First-principles data

Formula	Space group	Case	Theory	Ionization energy [eV]
BaCu(SeO3)2	C2/c	(201) surface, ending in half a plane of Ba over SeO, from the bulk band edges	DFT (r2SCAN)	5.43